{"formula": "clean, distorted cubic TaN(100) surface", "case": "surface Ta atom (bonded to 5 N, and to N of the adsorbate; 0.6 Å below the adsorbate-free surface's top heavy atom) beside intact adsorbed pyrrole, adsorbed at an areal density of 0.65/nm²", "xc": "r²SCAN+rVV10", "remark": "the thin slab distorts; the surface is metastable, as it has a lower form", "shortest bond length Ta-N [Å]": 2.20, "longest bond length Ta-N [Å]": 2.29, "bond length Ta-N (to the adsorbate) [Å]": 2.27}